DFT results

TiPt2Se6 (space group P-3m1), neutral Ti-site vacancy (V_Ti), 36-atom cell, chemical potentials of the pure elements | PBE+D3(BJ) | formation energy 4.80 eV
Ti3MoAl8 (space group Amm2), neutral Ti antisite on the Al site (Ti_Al) (next to 8 Al, 2 Mo and 2 Ti), 36-atom cell, chemical potentials of the pure elements | PET-OMat-S (machine-learned potential) | formation energy 0.15 eV
Ga3PAsSb (space group P3m1), neutral As vacancy, 24-atom cell, from the pure elements | r2SCAN (remark: doubtful: it includes the strain energy of another functional's geometry) | formation energy 3.47 eV
ordered MoS1.5Se0.5 (space group P-3m1), neutral Mo-site vacancy (V_Mo) (next to 6 S), 36-atom cell, chemical potentials of the pure elements | LDA (remark: doubtful: it includes the strain energy of another functional's geometry) | formation energy 6.93 eV